{"compound": "hexagonal ZrBe₂", "space_group": "#191", "system": "compare: mixture", "method": "PBE against the same mixture", "PBE energy relative to the mixture of competing phases [meV per atom]": 28}
{"compound": "kotulskite (palladium monotelluride)", "space_group": "#194", "system": "compare: mixture", "method": "PBE against the same mixture", "PBE energy relative to the mixture of competing phases [meV per atom]": 10}
{"compound": "monoclinic Li₃(N₃)Br₂", "space_group": "#12", "system": "compare: mixture", "method": "PBE against the same mixture", "PBE energy relative to the mixture of competing phases [meV per atom]": 54}
{"compound": "hexagonal NdNiAs", "space_group": "#194", "system": "compare: mixture", "method": "PBE against the same mixture", "PBE energy relative to the mixture of competing phases [meV per atom]": -24}
{"compound": "Ti2B2O", "space_group": "P-6m2", "system": "compare: mixture", "method": "PBE against the same mixture", "PBE energy relative to the mixture of competing phases [meV per atom]": 61}
{"compound": "rhombohedral Pd₂Cu₂Zn₃Sn", "space_group": "#166", "system": "compare: mixture", "method": "PBE against the same mixture", "PBE energy relative to the mixture of competing phases [meV per atom]": 54}
{"compound": "CuGe2P2", "space_group": "I41/amd", "system": "compare: mixture", "method": "PBE against the same mixture", "PBE energy relative to the mixture of competing phases [meV per atom]": 45}
{"compound": "211 MAX phase Zr₂AlC", "system": "compare: mixture", "method": "PBE against the same mixture", "PBE energy relative to the mixture of competing phases [meV per atom]": 17}
{"compound": "tetragonal SrCoSi₃", "space_group": "#107", "system": "compare: mixture", "method": "PBE against the same mixture", "PBE energy relative to the mixture of competing phases [meV per atom]": 58}
{"compound": "monoclinic SrGeS₂", "space_group": "#11", "system": "compare: mixture", "method": "PBE against the same mixture", "PBE energy relative to the mixture of competing phases [meV per atom]": 13}